Simulation summary

At the rSCAN level, the magnesium zinc oxide MgZnO2 (R-3m, No. 166) shows an energy relative to the R3m phase of -17.51 meV per atom. At the GFN1-xTB (tight binding) level, zinc-blende CuI shows an energy relative to the R3m phase of -3.07 meV per atom. According to PET-OMAD-S (machine-learned potential), SiC (P63/mmc) has an energy relative to the R3m phase of 725.9 meV per atom. According to MACE-MPA-0 (machine-learned potential), the potassium niobium oxide KNbO3 (Amm2, No. 38) (started as Amm2) has an energy relative to the R3m phase of 0.01 meV per atom. At the optB86b-vdW level, monoclinic InSe shows an energy relative to the R3m phase of 1.66 meV per atom. According to LDA, GeSb2S4 (I-4m2, No. 119) (remark: doubtful: it includes the strain energy of another functional's geometry) has an energy relative to the R3m phase of 58.54 meV per atom. According to PET-OMat-S (machine-learned potential), cubic perovskite TiBaO3 has an energy relative to the R3m phase of 15.35 meV per atom. According to PBE, cubic GeSe has an energy relative to the R3m phase of 20.17 meV per atom. According to optB88-vdW, the cadmium zinc selenide CdZnSe2 (P-4m2, No. 115) has an energy relative to the R3m phase of -10.18 meV per atom. At the LDA level, cubic GeTe (remark: doubtful: it includes the strain energy of another functional's geometry) shows an energy relative to the R3m phase of 4.87 meV per atom. At the LDA level, the magnesium aluminum oxide MgAl2O4 (Imma, No. 74) (remark: doubtful: it includes the strain energy of another functional's geometry) shows an energy relative to the R3m phase of -3.29 meV per atom. At the PBEsol level, the calcium bismuth oxide CaBi2O4 (Fd-3m, No. 227) (remark: doubtful: it includes the strain energy of another functional's geometry) shows an energy relative to the R3m phase of 33.28 meV per atom. At the MACE-MPA-0 (machine-learned potential) level, the lead titanium oxide PbTiO3 (Amm2, No. 38) shows an energy relative to the R3m phase of -1.52 meV per atom. At the PBEsol level, SrTiO3 (Amm2) shows an energy relative to the R3m phase of 0.02 meV per atom. According to LDA, BN (P63/mmc) (remark: doubtful: it includes the strain energy of another functional's geometry) has an energy relative to the R3m phase of 2.08 meV per atom. At the MS2 level, Cd2SeTe (P-4m2) shows an energy relative to the R3m phase of -3.42 meV per atom.